Within DFT (r2SCAN), substitutional ruthenium on the iridium site (Ru$_{\mathrm{Ir}}$) in CaIrPtSi$_2$ (Cmme) (1/6 substitution) is found to have a substitution energy E$_{sub}$ of 0.54 eV.